DFT results

The reaction O-[C4H12NSi]* + Ru(EtCp)2 → O-Ru(EtCp)* + [C4H12NSi]EtCp (Ru(EtCp)2 = bis(ethylcyclopentadienyl)ruthenium) at a full inhibitor layer of bis(dimethylamino)dimethylsilane (bound by SiMe2(NMe2)2 + H* → SiC4H12N* + C2H7N; 1.7 per nm²) on amorphous HfO$_2$ with 6.7×10¹⁴ OH/cm² (1.19 nm² cell) was studied in rev-vdW-DF2//r²SCAN+rVV10 (remark: not checked against measurements; from a constrained structure, not a true saddle; one patch of a glass that a learned potential made), where its transition-state energy (relative to the separated reactants) equals 4.48 eV and its activation barrier (from the adsorbed state) equals 5.16 eV.
An O atom (in HO2; bonded to H and O, and to Zn of the surface) of reacted H2O2 (split into HO2 (on Zn) and H (on O)) on bare a-InGaZnO$_4$ (coverage 0.86 per nm²) was studied in r²SCAN ΔSCF on r²SCAN+rVV10 geometries (remark: not checked against measurements; one small patch, and a learned potential made the glass; other products may be lower), where its initial-state part of the O 1s shift (relative to O bonded to H and O in gaseous H2O2) equals 1.64 eV.
An O atom (bonded to 2 In and 2 Zn at 1.95 to 2.14 Å) in amorphous mixed oxide of indium, gallium and zinc in the atomic proportions 1:1:2 (defect-free, quenched sample 5) was studied in r²SCAN with semicore states (remark: such values missed their lab check; a learned potential made the glass), where its quadrupole coupling C_Q of ¹⁷O equals -3.38 MHz.
An ordered monolayer of the sulfonic acid C12H26O3S (R-SO3H → RSO3* + ½ H2, R = dodecyl) on bare Co(0001) surface (4.76 molecules per nm², 1 per cell) was studied in rev-vdW-DF2 (remark: not checked against measurements; uncertain by about 0.2 μB), where its change in the ferromagnetic slab's spin moment on coating equals 0.0 μB per molecule.
Within transition-state theory on rev-vdW-DF2//r²SCAN+rVV10 (no better than guessing on published processes), the initial uptake of MoCl5 after the inhibitor ethanol (100 Pa; a layer with a one-molecule gap in each cell wherever it stays) on uncovered Mo(110) vs. NH$_2$/NH-terminated amorphous Si$_3$N$_4$ (4.3 and 4.3 per nm² respectively) (precursor at 10 Pa) (remark: this method missed its lab check on sticking probabilities; first steps on ideal surfaces, not a film's selectivity; one patch of a glass that a learned potential made; the limits are for a further step that takes 1 s or no time; the slab has a lower form; this approach missed its lab check on selectivity; uptake on Mo(110) is rough; uptake on Si3N4 is rough) is found to have a lower limit of log10 of the uptake rate on Mo(110) over that on Si3N4 (550 °C) of 0.4 and a upper limit of log10 of the uptake rate on Mo(110) over that on Si3N4 (550 °C) of 1.4.
An O atom (bonded to 3 Ga; 3.97 Å from the defect) at interstitial H (charge -1; as H on metal; nearest metals Zn at 1.5 Å, Ga at 2.1 Å, In at 3.3 Å, Zn at 3.4 Å and Ga at 3.5 Å) in amorphous mixed oxide of indium, gallium and zinc in the atomic proportions 1:2:1 was studied in r²SCAN (remark: such values missed their lab check; a learned potential made the glass; usually not the lowest form at this charge; includes a lasting rearrangement of the glass), where its quadrupole coupling C_Q of ¹⁷O equals 5.77 MHz and its field-gradient asymmetry η equals 0.46.
Within rev-vdW-DF2, the reaction Rh(CH$_2$CHCH$_2$)(CO)$_2$* + H* → Rh(CO)$_2$* + CH$_3$CHCH$_2$* on the Rh(211) surface (remark: this method puts whole depositions too far uphill) is found to have a reaction energy (each species adsorbed separately) of 0.05 eV.
Within r²SCAN, Li migration by the interstitial mechanism in BN (space group F-43m) (path: the lowest for long-range travel, charge +1) (remark: not checked against measurements) is found to have a migration barrier of 1.78 eV, a migration volume (positive if pressure raises the barrier) of 1.1 Å³, a slope of the migration barrier with tensile biaxial strain in the (001) plane of -41 meV/%, a slope of the migration barrier with tensile strain under uniaxial stress along [110] (minimum over orientations) of -76 meV/% and a slope of the migration barrier with tensile strain under uniaxial stress along [110] (maximum over orientations) of 35 meV/%.
gaseous SiH2I2 (name: diiodosilane) was studied in ωB97M-V//ωB97X-D3(BJ), where its I 5p share of the orbital emptied by vertical ionization equals 99 % and its root-mean-square radius of the orbital emptied by vertical ionization equals 2.5 Å.
SiF$_3$I(a) → SiF$_2$I(a) + F(a) on the Si-terminated (10$\bar{1}$2) face of TaSi$_2$ was studied in r²SCAN+rVV10//rev-vdW-DF2 (remark: the same calculation in rev-vdW-DF2 missed its lab check; a lower path, on which other bonds change too, may exist), where its activation barrier from the adsorbed reactant equals 0.82 eV and its energy of the transition state relative to the gas-phase reactant equals 0.45 eV.
Within LAK on r²SCAN geometries, 3C-SiC (F-43m) with Bi on 3.12% of the Si sites (1.5×10²¹ cm⁻³) (periodic array of neutral dopants, at the undoped r2SCAN lattice, no spin-orbit coupling) (remark: the same calculation in HSE06 missed its lab check) is found to have an optical effective mass (undoped host with as many electrons in rigid bands) of 0.379 m_e and a unscreened plasma energy (undoped host with as many electrons in rigid bands) of 2.34 eV.
The reaction SiCl4(g) → SiCl3* + Cl* (dissociative adsorption) at the two atoms of one dimer (bare Si and bare Si) on otherwise chlorine-covered, 2×1-reconstructed (001) surface of silicon (2.36 nm² cell) was studied in r²SCAN+rVV10, where its length of the new Si-Si bond in the product equals 2.37 Å and its length of the new Cl-Si bond in the product equals 2.06 Å.
Within r²SCAN on PBEsol geometries, chemical (antisite) disorder in OsAl intermetallic (space group Pm$\bar{3}$m, #221) (long-range order parameter 0.00, where 1 is ordered and 0 random) (remark: run without spin, though such a defect may be magnetic; the lattice partly rebuilt itself on relaxing; a cell changed shape, which a film might not allow) is found to have a density of states at the Fermi level of 0.55 states/(eV atom) and an energy above the perfect crystal of 0.271 eV/atom.
Within r²SCAN+rVV10, Nb- and N-doped o-HfO$_2$ (Pca2₁), Nb on 12.5% of cation sites and N on 6.25% of anion sites (stress-free, one quasi-random Hf28Nb4O60N4 cell, uniform polarization reversal with the polar and spacer layers swapping roles) (remark: not checked against measurements) is found to have a switching barrier of 95.1 meV per formula unit, an energy of the reversed state relative to the start, with the dopants left in place of 37.7 meV per formula unit and a spontaneous polarization (half the charge switched along c) of 55.3 μC/cm².
Within r²SCAN+rVV10, one Al adatom on free-standing monolayer 1T-PtSe$_2$ with one Pt vacancy (at the transition state for passing through) is found to have a height above the sheet's mid-plane of 2.99 Å, a Bader charge of Al of 1.06 e, a Hirshfeld moment of Al of 0.03 μB, a net spin moment of 1 μB, a shortest Al-Se distance of 2.38 Å and a deformation energy of the sheet of 0.31 eV.
Within LAK, TaCr$_2$ intermetallic (space group Fd$\bar{3}$m, #227) (r2SCAN structure) is found to have a mean Fermi velocity of 4.11 ×10⁵ m/s.
Within r²SCAN+rVV10//rev-vdW-DF2, SiH$_3$N(CH$_3$)$_2$(ads) → SiH$_2$N(CH$_3$)$_2$(ads) + H(ads) on Si-terminated C54-phase TiSi$_2$(111) (remark: not checked against measurements) is found to have a reaction energy (each species adsorbed separately) of -0.47 eV.
Within ωB97M-V//PBE0-D3(BJ), the gas-phase reaction Ba(OtBu)2 → Ba(OtBu) + OtBu (remark: not checked against measurements) is found to have a bond dissociation enthalpy at 298 K of 399.1 kJ/mol, a Gibbs energy of reaction at 298 K and 1 bar of 355 kJ/mol, a Gibbs energy of reaction at 500 K and 1 bar of 322 kJ/mol and a Gibbs energy of reaction at 700 K and 1 bar of 288 kJ/mol.
Within PBEsol, polar orthorhombic (Pca21) HfO2 with Sn on 6.25% of the cation sites and uncompensated vacancies on 1.56% of the O sites (stress-free, one quasi-random Hf30Sn2O63 cell, uniform polarization reversal with the polar and spacer layers swapping roles) (remark: the same calculation in r2SCAN+rVV10 missed its lab check; real films switch at far lower fields) is found to have an intrinsic coercive field from the path's steepest slope (forward) of 14.0 MV/cm and an intrinsic coercive field from the path's steepest slope (backward) of 11.7 MV/cm.
a free-standing Hf$_{0.5}$Zr$_{0.5}$O$_2$ slab (parent phase: polar orthorhombic Pca21, orientation: (001), cation layers: 6) (polar axis c, Hf and Zr in alternate planes, with 3 H2O taken up on each face and 1 × (H⁺ taken off on the positive face and H⁺ added on the negative face) per 26 Å² cell) was studied in HSE06 on r²SCAN+rVV10 geometries (remark: not checked against measurements; rough, as the bare film leaves this phase), where its energy change from the bare film (per cell, taking up H2O, negative if favorable) equals -5.929 eV.
the gas-phase dissociative electron attachment e⁻ + HfMe(NMe2)2 → HfMe(NMe2) + NMe2⁻ was studied in ωB97M-V//ωB97X-D3(BJ) (remark: not checked against measurements; the spin-orbit correction may lower a closed shell slightly too much), where its thermochemical threshold energy at 0 K equals 3.31 eV.
Within PBEsol ΔSCF on r²SCAN+rVV10 geometries, a Si atom (bonded to 3 H and N, and to O of the surface) of intact adsorbed trisilylamine on bare MgO (100) substrate (coverage 0.71 per nm²) (remark: its lab check passed, but had no case like this; at best metastable, as a reacted form is lower) is found to have a core-level Si 2p3/2 binding energy (from the vacuum level of the adsorbate-free surface, calibrated to one measured line) of 105.46 eV.
Within transition-state theory on optB88-vdW//r²SCAN+rVV10, the reaction Mo(cht)(CO)3 → Mo(cht)(CO)2* + CO (Mo(cht)(CO)3 = tricarbonyl(cycloheptatriene)molybdenum) at a full inhibitor layer of acetic acid (bound by AcOH + OH* → C2H3O2* + H2O; 5.4 per nm²) on amorphous Al$_2$O$_3$ with 7.2×10¹⁴ OH/cm² (1.11 nm² cell, gas at 10 Pa) (remark: not checked against measurements; a surface atom is drawn up, over an unknown barrier; from a constrained structure, not a true saddle; one patch of a glass that a learned potential made; the reference layer relaxed to a lower form; the slab has a lower form; with estimated vibrations) is found to have a log10 of the rate constant of the reaction from the adsorbed state in s⁻¹ (250 °C) of -23.7.
Within HSE06, O_i defect in amorphous In-Zn oxide, cation ratio In:Zn = 1:1 (mean over sites) (remark: a learned potential made the glass; not checked against measurements, and a related check on crystals missed; the RPA puts such levels lower in energy) is found to have a transition level below conduction band (0/-2) of 0.56 eV.